r²SCAN predicts that FePZr (P-62m, #189) has a bulk elastic modulus of 170 GPa.
r2SCAN+rVV10 gives As6Co6Mg4Pd (Im-3m, #229) a density of 6.98 g/cm3, a signed distance to the hull of all other phases (positive above) of 90 meV atom⁻¹, an atomisation energy per atom of 3.87 eV/atom and a DOS at E_F of 0.26 per eV per atom.
r²SCAN predicts that AuCrMg2 (P21/m, #11) has an E_form of -0.33 eV/atom.
r²SCAN gives CrCoIrPdPtZn3 (P4/nmm) a volume of 13.7 Å^3/atom.
r²SCAN predicts that Th3P4-type S4Sm3 (remark: 4f moments left out) has a magnetic moment per atom of 0.00 μ_B/atom.
r²SCAN gives F15NO21S5Zr6 (P1, #1) a magnetic moment per atom of 0.00 μ_B/atom.
r²SCAN gives BaNbO4Rb (P4/nmm, #129) a density of 5.50 g/cm3, a signed distance to the hull of all other phases (positive above) of 25 meV atom⁻¹ and an atomisation energy per atom of 5.78 eV/atom.
r2SCAN+rVV10 gives Ag3As2 (P3, #143) a volume of 19.2 Å^3/atom.
r2SCAN+rVV10 predicts that La2BiS5 (P21/c) has a volume of 25.5 Å^3/atom.
r²SCAN predicts that C2Sr5Te (P-6m2, #187) has an E_form of -0.36 eV/atom.
r²SCAN gives AlNi2W (P-1, #2) a signed distance to the hull of all other phases (positive above) of 69 meV atom⁻¹ and a DOS at E_F of 0.42 per eV per atom.
a learned potential (on structures that it relaxed and DFT didn't) predicts that Ag2S4SiZn (I-4, #82) (ion: Ag, by: vacancy, directions: 1) has a diffusion barrier of silver vacancies along the easiest route, computed with a machine-learning force field (MLFF) of 0.39 eV.